Computed values

The reaction SiH4(g) → SiH3* + H* (dissociative adsorption) at two neighbouring atoms of a step's edge (bare Si and bare Si) on Si(001)-(2×1) with SB steps lacking rebonded edge atoms and H passivation away from the reaction site (4.73 nm² supercell) was studied in r2SCAN+rVV10, where its zero-point correction to the activation barrier (from the adsorbed state) equals -0.03 eV, its zero-point correction to the transition-state energy (relative to the separated reactants) equals 0.00 eV, its zero-point correction to the adsorption energy before reaction equals 0.03 eV and its zero-point correction to the reaction energy (from the separated reactants to the product) equals 0.07 eV.
The etch step (*O)Si(CH3)3 + HCl(g) → *OH + SiCl(CH3)3(g) (HCl breaking the last Si-O back bond) on OH-terminated SiO2(101) (α-cristobalite, single silanols, 4.9 OH nm⁻²) (cell area 1.63 nm²) was studied in r2SCAN+rVV10, where its zero-point correction to the activation barrier (from the adsorbed state) equals 0.07 eV, its zero-point correction to the transition-state energy (relative to the separated reactants) equals 0.14 eV, its zero-point correction to the adsorption energy before reaction equals 0.07 eV and its zero-point correction to the reaction energy (from the separated reactants to the separated products) equals 0.10 eV.
The reaction H* + H* → H2(g) (recombinative desorption) at the two atoms of one dimer (Ge-H and Ge-H) on otherwise clean Si0.5Ge0.5(001)-(2×1) strained to the Si lattice constant (−2.0%) (2.36 nm² supercell) was studied in r2SCAN+rVV10 (remark: one random arrangement of the alloy; other bonds change too; the surface rearranged as it relaxed), where its zero-point correction to the activation barrier equals -0.11 eV and its zero-point correction to the reaction energy (to the separated products) equals -0.14 eV.